First-principles data

With HSE06 on r2SCAN geometries, we obtain for an O atom (neighbours Ga at 1.86 Å (which has 4 O), Ga at 1.91 Å (3 O), Zn at 1.92 Å (4 O); 3.08 Å from the defect) at an O vacancy holding one H (charge 0; as H on metal; the missing O was bonded to 1 Ga and 3 Zn; nearest metals Ga at 1.8 Å, Zn at 1.9 Å, Zn at 2.4 Å, Zn at 2.7 Å and Ga at 2.9 Å) in amorphous 1:3:6 indium-gallium-zinc oxide (remark: a learned potential made the glass; it may ionize in a larger cell; this form is never the stable one in HSE06) a l = 0 component of the spin population in the atom's PAW augmentation sphere of 0.014 electrons and a p-orbital spin population in the atom's PAW sphere of 0.064 electrons. Calculations on H2 adsorbed on Ru(0001) precovered with 2.0 CH2CHCHCH2 per nm² (1.02 nm² cell) with r2SCAN+rVV10//rev-vdW-DF2 (remark: the same calculation in rev-vdW-DF2 missed its lab check on clean surfaces; an adsorbed state may be short-lived) yield a chemisorption or physisorption energy (negative if bound) of -0.53 eV. With DFT-PBEsol, we obtain for La2O3 in P-3m1 (A-type structure, in shear on (0001) along [-12-10], other stresses relaxed) (remark: the same calculation in r2SCAN missed its lab check; another distortion may set in much earlier; the functionals may not fail in the same way; the indices depend on the axes' setting, which may be turned 180° about c from the usual one) a theoretical strength in shear τth (first local maximum of the Cauchy stress) of 5.00 GPa. With rev-vdW-DF2, we obtain for atomic H adsorbed on Al-terminated θ-CuAl2(001) precovered with 4.8 N(CH3)2 per nm² (1.46 nm² cell) (remark: this method missed its lab check on clean surfaces; the surface itself rearranges; the search may have missed a lower arrangement of the layer) a ΔEf (vs. H2(g)) of -0.02 eV and an adsorption energy relative to that on the clean surface (positive = destabilized) of 0.07 eV. With LAK + Landauer transport, we obtain for Ta at the Σ5 (310)[001] symmetric tilt grain boundary in fcc Rh (substituting for Rh, 1.09 solute atoms per nm²) (remark: the same calculation in r2SCAN missed its lab check on pure metals' clean boundaries; may not be converged) a solute contribution to the specific grain boundary resistance of 0.039 fΩ m², a resistance–area product (RA) of 0.542 fΩ m², an electron reflection coefficient R (mean) of 56.3 % and a Landauer G/A of 1.040 ×10¹⁵ S/m². Calculations on SiCl3OC(CH3)(CHC(CH3)(O))/PtSi(011) (Si-terminated, cell axes b < a < c) with RPBE//rev-vdW-DF2 (remark: the same calculation in rev-vdW-DF2 missed its lab check; a lower, chelated state may have been missed) yield a chemisorption or physisorption energy (negative if bound) of -1.11 eV and a formation energy, gas references CH4, H2O, SiH4, HCl and H2 of 2.94 eV. Calculations on the close-packed step with a triangular microfacet (type B) between (111) terraces of nickel disilicide (fluorite structure, unreconstructed, terrace ending in a whole Si-Ni-Si layer, one layer high, from the vicinal (221) surface with terraces 11.0 Å wide, third lowest-energy edge termination in PBEsol at midway chemical potentials, whose least coordinated atom is Si with 4 neighbours, with 1 more Si atom per period than the crystal and its terraces would have, for the Si atom with 4 neighbours within 2.80 Å) with DFT-PBEsol yield an outward displacement from the bulk position normal to the vicinal surface of -0.04 Å and a mean bond strain with respect to the bulk crystal of -4.9 %. Calculations on a pair of neutral C and Zn atoms in vacuum (lowest electronic state found, relative to the separate atoms) with scalar-relativistic CCSD(T) (remark: not checked against measurements) yield a potential energy of interaction with the atoms 1.5 Å apart of 1.441 eV, a potential energy of interaction with the atoms 1.6 Å apart of 0.298 eV and a potential energy of interaction with the atoms 1.8 Å apart of -0.718 eV.